Calculated properties

formula, symmetry, case, theory, remark, result
β-Ga2O3, -, "molybdenum replacing gallium, on the Ga site with 6 O neighbours at a mean 2.00 Å, net spin 2 μB at charge +1 and 3 μB at charge 0", DFT-HSE06, the host also self-traps holes; such energies were too low in their lab check, "photon energy of vertical emission on hole capture at charge 0, if radiative 2.16 eV; vertical optical transition energy for hole ionization at q = +1 4.14 eV"
4H-SiC, P6_3mc, "magnesium–boron defect pair (Mg_Si–B_C), on the hexagonal site of C and the hexagonal site of Si, net spin 0 μB at charge +3 and 1 μB at charge +2, in a metastable form at charge +2", HISS, it has rearranged away from the named sites; the same atoms are lower as another defect; one charge is never the lowest (negative U); such values missed their lab check, "vertical emission energy for radiative electron capture at charge state +3 1.55 eV; vertical defect-to-conduction-band transition energy, initial charge +2 2.66 eV; photon energy of vertical emission on hole capture at charge +2, if radiative 1.02 eV; vertical optical transition energy for hole ionization at q = +3 2.13 eV"
baddeleyite-type HfO2, -, "hydrogen–niobium defect pair (H_i–Nb_Hf), net spin 0 μB at charge +2 and 1 μB at charge +1, in a metastable form at charge +1", DFT-HSE06, the pair isn't bound at some charges; such energies were too low in their lab check, "vertical emission energy for radiative electron capture at charge state +2 1.22 eV; vertical defect-to-conduction-band transition energy, initial charge +1 3.06 eV"
bixbyite In2O3, Ia-3, "Se on O's site, net spin 1 μB at charge +5 and 0 μB at charge +4", HISS, it has rearranged away from the named sites; one charge is never the lowest (negative U); an unsure charge correction; such values missed their lab check, vertical emission energy for radiative electron capture at charge state +5 1.87 eV
ordered Hf0.5Zr0.5O2, Pc, "hydrogen–carbon defect pair (H_i–C_O), on the O site with 2 Hf + 1 Zr neighbours at a mean 2.11 Å, net spin 1 μB at charge 0 and 0 μB at charge -1, in a metastable form at charge -1", DFT-HSE06, one charge is never the lowest (negative U); the host also self-traps holes; such energies were too low in their lab check, "photon energy of vertical emission on hole capture at charge -1, if radiative 1.67 eV; vertical optical transition energy for hole ionization at q = 0 3.92 eV"
wurtzite GaN, P63mc, "Ge on Ga's site next to a vacancy of N, net spin 1 μB at charge +1 and 0 μB at charge 0", DFT-HSE06, such energies were too low in their lab check, "vertical emission energy for radiative electron capture at charge state +1 0.15 eV; vertical defect-to-conduction-band transition energy, initial charge 0 1.33 eV; photon energy of vertical emission on hole capture at charge 0, if radiative 1.88 eV; vertical optical transition energy for hole ionization at q = +1 3.07 eV"
wurtzite AlN, P63mc, "Ag on Al's site, net spin 1 μB at charge -1 and 0 μB at charge -2", DFT-HSE06, such energies were too low in their lab check, "vertical emission energy for radiative electron capture at charge state -1 2.48 eV; vertical defect-to-conduction-band transition energy, initial charge -2 3.77 eV; photon energy of vertical emission on hole capture at charge -2, if radiative 1.83 eV; vertical optical transition energy for hole ionization at q = -1 3.12 eV"
beta-Si3N4, -, "titanium–carbon defect pair (Ti_Si–C_Si), net spin 1 μB at charge +1 and 0 μB at charge 0, in a metastable form at charge 0", DD-r2SCAN, such values missed their lab check, "vertical emission energy for radiative electron capture at charge state +1 4.17 eV; vertical defect-to-conduction-band transition energy, initial charge 0 6.14 eV; photon energy of vertical emission on hole capture at charge 0, if radiative 0.82 eV; vertical optical transition energy for hole ionization at q = +1 2.78 eV"
cubic Y2O3, Ia-3, "zinc replacing yttrium, on the Y site with 6 O neighbours at a mean 2.28 Å, net spin 3 μB at charge +2 and 2 μB at charge +1, in a metastable form at charge +2", DFT-HSE06, the same atoms are lower as another defect; such energies were too low in their lab check, vertical emission energy for radiative electron capture at charge state +2 4.40 eV
C, Fd-3m, "Ge on C's site next to interstitial H, net spin 0 μB at charge +1 and 1 μB at charge 0", DFT-r2SCAN, it has rearranged away from the named sites; the pair isn't bound at some charges; such energies were too low in their lab check, "vertical emission energy for radiative electron capture at charge state +1 3.08 eV; vertical defect-to-conduction-band transition energy, initial charge 0 3.60 eV; photon energy of vertical emission on hole capture at charge 0, if radiative 0.76 eV; vertical optical transition energy for hole ionization at q = +1 1.28 eV"
Si, -, "silicon–arsenic defect pair (Si_i–As_Si), net spin 0 μB at charge +1 and 1 μB at charge 0", DD-r2SCAN, it has rearranged away from the named sites; such values missed their lab check, "vertical emission energy for radiative electron capture at charge state +1 0.52 eV; vertical defect-to-conduction-band transition energy, initial charge 0 1.12 eV; vertical optical transition energy for hole ionization at q = +1 0.63 eV"